{"compound": "Ge5STe4", "space_group": "Cm", "system": "neutral Ge vacancy (site 2 of 5), 30-atom cell", "method": "DFT (PBE)", "mean outward shift of the defect site's first shell of neighbours [Å]": 0.299, "largest shift of a host atom [Å]": 0.459}
{"compound": "ordered Zr0.5Ti0.5SSe", "space_group": "P3m1", "system": "neutral S vacancy (VS) (next to 3 Zr), 24-atom simulation cell, -3% equibiaxial strain parallel to (0001)", "method": "PBE+D3(BJ)", "mean outward shift of the defect site's first shell of neighbours [Å]": 0.024, "largest shift of a host atom [Å]": 0.042}
{"compound": "HfY2SiO7", "space_group": "Cm", "system": "neutral O vacancy (VO) (site 1 of 5), 33-atom supercell", "method": "DFT (PBEsol)", "mean outward shift of the defect site's first shell of neighbours [Å]": -0.024, "largest shift of a host atom [Å]": 0.069}
{"compound": "Al4CuPt", "space_group": "P4/mmm", "system": "neutral Pt on the Cu site (PtCu), 24-atom supercell", "method": "DFT (PBEsol)", "mean outward shift of the defect site's first shell of neighbours [Å]": 0.036, "largest shift of a host atom [Å]": 0.036}